Simulation summary

gas-phase reaction Si(NHEt)(NMe2)3 → SiH(NMe2)3 + HN=CHMe / ωB97M(2)//PBE0-D3(BJ) (remark: not checked against measurements) / ΔH(298 K) of reaction 157.6 kJ mol⁻¹
abstraction SiBr4(g) + CH3(g) → SiBr3(g) + CH3Br(g) / r2SCAN-D4//ωB97X-D3(BJ) / molar reaction enthalpy ΔrH at T = 298 K 76.3 kJ mol⁻¹